Calculated properties

crystal, space group, system, functional, result
intermetallic TmCoGa5, No. 123, "(100) face, spin polarization neglected", r²SCAN, surface energy 1.33 J/m²
Li2FeO2 (lithium iron oxide), No. 137, -, r2SCAN+U, calculated least direct gap 2.21 eV